Computed values

Crystal	Symmetry	Method	E_mix (ref. SiC and SiGe, both F-43m) [meV atom⁻¹]
Si4GeC3	P-43m	r2SCAN meta-GGA	426.4